crystal	symmetry	system	method	remark	result	measured
w-aluminum nitride(10-10)	-	16.2 Å film	DFT (PBEsol)	-	valence band maximum below the vacuum level 5.72 eV	AlN (P63mc): ionisation energy 9.5 eV (air-exposed epitaxial film, unchanged after sputter and anneal, synchrotron ARUPS)
AlVC2	P63mc	(10-10) surface, 14.2 Å film	DFT (PBEsol)	-	avg. NN distance r_NN 1.916 Å; vertical distance between the film's topmost and bottommost nuclei 12.92 Å; shortest interatomic distance d_min 1.835 Å	-
monoclinic In2Al2SeS5	C2	-	DFT (PBEsol)	-	enthalpy of formation -0.78 eV atom⁻¹	-
Mo3Se2S4	-	sheet	DFT (PBE)	doubtful: the cell and its end members may not have kept one structure	ΔE_mix vs. isostructural 2D MoSe2 and 2D MoS2 -2.367 meV/atom	-
CuAu-type NiPt(110)	-	11.5 Å film	DFT (PBE)	-	net magnetic moment μ 0.54 μB/atom	-
LaRu2Cd2B	P4/mmm	Ag substituting for Ru, 1 in 8	r2SCAN meta-GGA	-	mean density of states in a window of roughly ±0.4 eV centred on E_F 0.521 states/eV per atom	-
potassium tetrafluoroaluminate (KAlF4)	-	slab cut parallel to the (100) plane, about 7 Å thick (on the ordered crystal's own axes)	HSEsol	-	valence band maximum below the vacuum level 10.74 eV	-
orthorhombic TiNiSi(100)	-	9.1 Å film	DFT-LDA	doubtful: it includes the strain energy of another functional's geometry	surface energy γ 3.11 J/m2	-
MnP-type nickel monosilicide(001)	Pnma	11.2 Å film	SevenNet-l3i5 (machine-learned potential)	-	surface energy γ 1.69 J/m2	-
wurtzite InSb	P63mc	(11-20) surface, 7.0 Å film	SevenNet-l3i5 (machine-learned potential)	-	surface energy γ 0.28 J/m2	-
monoclinic CuInW2O8	C2/c	-	DFT-LDA	doubtful	average electron effective mass 1.39 mₑ	-
Pt3S2Se4	C2/m	sheet, 1 layer	PBE+D3(BJ)	-	calculated bandgap energy 1.54 eV	-
orthorhombic WMo3(010)	Immm	8.9 Å film	DFT (PBEsol)	-	work function φ 4.75 eV	-
ilmenite-type LiAsO3	R-3	Sn substituting for As, 1 in 8	RPBE+D3	doubtful: it includes the strain energy of another functional's geometry	substitution energy E_sub 1.28 eV	-
tetragonal Li2Mg3As2S	P4/mmm	antimony at the arsenic position (SbAs), 1 in 8	AM05	-	mean density of states in a window of roughly ±0.4 eV centred on E_F 0.171 states/eV per atom	-
BiAsO4	I41/a	(001) surface, 8.7 Å film	BLYP	-	valence band maximum below the vacuum level 7.10 eV	-
C11b niobium disilicide(100)	I4/mmm	6.6 Å film	DFT (PBEsol)	doubtful: it includes the strain energy of another functional's geometry	surface energy γ 2.56 J/m2	-
rhombohedral yttrium orthoaluminate (YAlO3)	R-3c	zinc at the aluminum position (ZnAl), 1 in 8	DFT (PBE)	-	length of lattice vector a 5.335 Å; c 12.88 Å; average distance from the dopant site to its 6 nearest neighbors 2.038 Å; change in average atomic volume 2.134 %	-
monoclinic Hf3Ti2N5(100)	C2/m	13.6 Å film	DFT (PBE)	-	avg. NN distance r_NN 2.123 Å; vertical distance between the film's topmost and bottommost nuclei 12.38 Å; shortest interatomic distance d_min 2.000 Å	-
TiVCN	P4/mmm	neutral N-on-C antisite, 32-atom cell	r2SCAN meta-GGA	-	average nearest-neighbor outward relaxation at the defect site 0.063 Å; maximum host-atom displacement Δr_max 0.112 Å	-
orthorhombic W2MoSi6	Fmmm	-	DFT (PBE)	-	mean density of states in a window of roughly ±0.4 eV centred on E_F 0.137 states/eV per atom	-
VCoSi	F-43m	(110) surface, 7.7 Å film	DFT (PBE)	-	avg. NN distance r_NN 2.268 Å; vertical distance between the film's topmost and bottommost nuclei 5.665 Å; shortest interatomic distance d_min 2.247 Å	-
monoclinic AlGa5P3As3	Cm	-	GFN1-xTB (tight binding)	-	volume per atom 22.9 Å³/atom	-
hexagonal TiMoN2	P-6m2	-	SevenNet-l3i5 (machine-learned potential)	-	shear modulus (VRH average) 100.5 GPa; modulus of elasticity (Hill average) 268.5 GPa; second-order elastic constant C11 444.0 GPa; second-order elastic constant C12 237.4 GPa; second-order elastic constant C13 108.9 GPa; second-order elastic constant C33 655.4 GPa	-
rhombohedral GeSi13	R3m	neutral vacant silicon site (VSi) (site 9 of 13), 42-atom cell	WC	doubtful	total spin magnetic moment of the cell 0.108 μ_B; maximum spin magnetic moment on a single atom 0.025 μ_B	-
Au4Cu	C2/m	-	DFT (PBE)	-	length of lattice vector a 9.865 Å; b-axis lattice constant 2.927 Å; c 7.146 Å; calculated density 16.79 g/cm^3; avg. NN distance r_NN 2.726 Å; conventional-cell β 125.3 °	-
hexagonal MoSeTe	P63mc	atomically thin sheet, 1 layer	rev-vdW-DF2	doubtful	electron affinity χ 3.69 eV	-
orthorhombic Pt3ZnS6	Cmmm	-	SevenNet-0 (machine-learned potential)	-	volume per atom 18.7 Å³/atom	-
rhombohedral Li2AuAlAs2	R3m	-	MACE-MPA-0 (machine-learned potential)	without LO-TO splitting	maximum zone-center phonon frequency (no LO-TO splitting) 378 cm^-1	-
cubic trichromium silicide (Cr3Si)	Fm-3m	(110) facet, 4.0 Å film	PET-OMat-S (machine-learned potential)	-	surface energy γ 2.30 J/m2	-
trigonal PtPBr	P3m1	atomically thin sheet, 1 layer	PBE+D3(BJ)	-	enthalpy of formation -0.21 eV atom⁻¹	-
monoclinic CuNi2I6	C2/m	-	WC	not the ground state	D(E_F) 0.734 states/eV per atom; spin polarization near the Fermi level 58.20 %; maximum spin magnetic moment on a single atom 1.118 μ_B	-